TaTi4SiGe6 (space group P2) was studied in PET-OMat-S (machine-learned potential) (remark: doubtful: the cell and its end members may not have kept one structure), where its enthalpy of mixing ΔH_mix from the P2/c end members Ti2SiGe3 and Ti2TaGe3 equals -9.967 meV atom⁻¹.